[PBE0-D3(BJ)//ωB97X-D3(BJ)] gaseous Ni(CO)3(CNMe), name: tricarbonyl(methyl isocyanide)nickel (remark: not checked against measurements; the double hybrid and the other functionals disagree; the ion is at best metastable; a dipole-bound anion wouldn't show in this basis): adiabatic electron affinity = 0.10 eV
[r²SCAN-D4//ωB97X-D3(BJ)] gaseous Fe(CO)3, name: tricarbonyliron (remark: not checked against measurements; a ground state's spin is unsure): adiabatic electron affinity = 1.91 eV, negative-ion vertical detachment energy = 2.45 eV
[PBE0-D3(BJ)//ωB97X-D3(BJ)] gaseous HfCl(NH2)3, name: triamidochlorohafnium (remark: not checked against measurements; the ion is at best metastable; a dipole-bound anion wouldn't show in this basis): adiabatic electron affinity = -0.37 eV
[PBE0-D3(BJ)//ωB97X-D3(BJ)] gaseous TeF, name: tellurium monofluoride (remark: this method's mean absolute error is over its lab check's limit): adiabatic electron affinity = 2.09 eV
[B2GP-PLYP-D3(BJ)//ωB97X-D3(BJ)] gaseous CH2FCH2F, name: 1,2-difluoroethane (remark: not checked against measurements; the ion is at best metastable; a dipole-bound anion wouldn't show in this basis): adiabatic electron affinity (anion is a weakly bound complex of fragments) = -0.64 eV
[ωB97M-V//ωB97X-D3(BJ)] gaseous SiCl(AsH3), name: (arsine)chlorosilicon (remark: not checked against measurements): adiabatic EA with rearrangement of the anion = 3.24 eV
[PBE0-D3(BJ)//ωB97X-D3(BJ)] gaseous SiH(NHtBu), name: (tert-butylamido)hydridosilicon (remark: not checked against measurements; more diffuse functions might bind the anion more; the ion is at best metastable): adiabatic electron affinity = 0.11 eV, negative-ion vertical detachment energy = 0.29 eV
[CCSD(T)//ωB97X-D3(BJ)] gaseous GaH3(NHMe2), name: (dimethylamine)trihydridogallium (remark: not checked against measurements; the ion is at best metastable; a dipole-bound anion wouldn't show in this basis): adiabatic electron affinity (anion is a weakly bound complex of fragments) = -0.50 eV
[ωB97M-V//ωB97X-D3(BJ)] gaseous MoCl4(AsH3), name: (arsine)tetrachloromolybdenum (remark: not checked against measurements): adiabatic electron affinity = 2.94 eV
[ωB97M-V//ωB97X-D3(BJ)] gaseous CF3CF2CF2CF2CF2 (remark: not checked against measurements): adiabatic electron affinity = 2.18 eV
[CCSD(T)//ωB97X-D3(BJ)] gaseous NiMe, name: methylnickel (remark: not checked against measurements; a ground state's spin is unsure): adiabatic electron affinity = 0.42 eV, negative-ion vertical detachment energy = 0.49 eV
[r²SCAN-D4//ωB97X-D3(BJ)] gaseous Y(MeCp)3, name: tris(methylcyclopentadienyl)yttrium (remark: not checked against measurements; more diffuse functions might bind the anion more): adiabatic electron affinity = 0.42 eV, negative-ion vertical detachment energy = 0.39 eV
[PBE0-D3(BJ)//ωB97X-D3(BJ)] gaseous HfF(NMe2)3, name: tris(dimethylamido)fluorohafnium (remark: not checked against measurements; the ion is at best metastable): adiabatic electron affinity = -0.56 eV, negative-ion vertical detachment energy = 0.72 eV
[ωB97M-V//ωB97X-D3(BJ)] gaseous SiH3CH2CH2 (remark: not checked against measurements): adiabatic electron affinity (anion is a weakly bound complex of fragments) = 0.60 eV
[CCSD(T)//ωB97X-D3(BJ)] gaseous CHFClI, name: chlorofluoroiodomethane (remark: not checked against measurements): adiabatic electron affinity (anion is a weakly bound complex of fragments) = 1.32 eV
[PBE0-D3(BJ)//ωB97X-D3(BJ)] gaseous SeOCl, name: chlorooxoselenium (remark: this method's mean absolute error is over its lab check's limit; a ground state's spin is unsure): adiabatic electron affinity = 2.04 eV
[r²SCAN-D4//ωB97X-D3(BJ)] gaseous Ti(NMe2)2(OH), name: bis(dimethylamido)(hydroxo)titanium (remark: not checked against measurements; a ground state's spin is unsure): adiabatic electron affinity = -0.02 eV, negative-ion vertical detachment energy = 0.22 eV
[B2GP-PLYP-D3(BJ)//ωB97X-D3(BJ)] gaseous AlH2(tBu), name: (tert-butyl)dihydridoaluminium (remark: not checked against measurements): adiabatic electron affinity = 0.30 eV, negative-ion vertical detachment energy = 0.97 eV
[PBE0-D3(BJ)//ωB97X-D3(BJ)] gaseous MgCp2, name: bis(cyclopentadienyl)magnesium (remark: not checked against measurements; the ion is at best metastable): adiabatic electron affinity = -0.26 eV, negative-ion vertical detachment energy = 1.16 eV
[PBE0-D3(BJ)//ωB97X-D3(BJ)] gaseous ReCl3, name: rhenium trichloride (remark: not checked against measurements; a ground state's spin is unsure; the ion may have a lower form): adiabatic electron affinity = 2.36 eV, negative-ion vertical detachment energy = 3.00 eV
[r²SCAN-D4//ωB97X-D3(BJ)] gaseous Ni(CO)2(NCMe), name: (acetonitrile)dicarbonylnickel (remark: not checked against measurements): adiabatic electron affinity = 0.62 eV, negative-ion vertical detachment energy = 1.37 eV
[PBE0-D3(BJ)//ωB97X-D3(BJ)] gaseous AlMe2(OSiMe3), name: dimethyl(trimethylsiloxo)aluminium (remark: not checked against measurements; the ion is at best metastable): adiabatic electron affinity = 0.09 eV, negative-ion vertical detachment energy = 0.97 eV
[ωB97M-V//ωB97X-D3(BJ)] gaseous Te, name: tellurium atom (remark: not checked against measurements): adiabatic electron affinity = 1.90 eV
[ωB97M-V//ωB97X-D3(BJ)] gaseous GaMe2Et, name: ethyldimethylgallium (remark: not checked against measurements; the ion is at best metastable): adiabatic electron affinity = -0.17 eV, negative-ion vertical detachment energy = 0.61 eV
[ωB97M-V//ωB97X-D3(BJ)] gaseous (CH3)3SiOSi(CH3)OSi(CH3)3 (remark: not checked against measurements): adiabatic electron affinity = 1.37 eV
[r²SCAN-D4//ωB97X-D3(BJ)] gaseous Hf(vinyl)(OMe)3, name: trimethoxo(vinyl)hafnium (remark: not checked against measurements; the ion is at best metastable): adiabatic electron affinity = -0.40 eV, negative-ion vertical detachment energy = 0.63 eV
[ωB97M-V//ωB97X-D3(BJ)] gaseous CF2CFCFCF (remark: not checked against measurements): adiabatic electron affinity = 2.75 eV
[ωB97M-V//ωB97X-D3(BJ)] gaseous SiHBr2I, name: dibromoiodosilane (remark: not checked against measurements): adiabatic electron affinity = 1.16 eV, negative-ion vertical detachment energy = 2.69 eV
[r²SCAN-D4//ωB97X-D3(BJ)] gaseous BMe(AsH3), name: (arsine)(methyl)boron (remark: not checked against measurements; a ground state's spin is unsure; the ion is at best metastable): adiabatic electron affinity = 0.56 eV
[PBE0-D3(BJ)//ωB97X-D3(BJ)] gaseous GaMe3(NH3), name: amminetrimethylgallium (remark: not checked against measurements; the ion is at best metastable; a dipole-bound anion wouldn't show in this basis): adiabatic electron affinity (anion is a weakly bound complex of fragments) = -0.60 eV
[CCSD(T)//ωB97X-D3(BJ)] gaseous BH3(PH3), name: trihydrido(phosphine)boron (remark: not checked against measurements; the ion is at best metastable; a dipole-bound anion wouldn't show in this basis): adiabatic electron affinity (anion is a weakly bound complex of fragments) = -0.26 eV
[ωB97M-V//ωB97X-D3(BJ)] gaseous InCp, name: (cyclopentadienyl)indium (remark: not checked against measurements; more diffuse functions might bind the anion more; the ion is at best metastable): adiabatic EA with rearrangement of the anion = -0.25 eV, E(neutral) − E(anion) at the rearranged anion geometry = 0.13 eV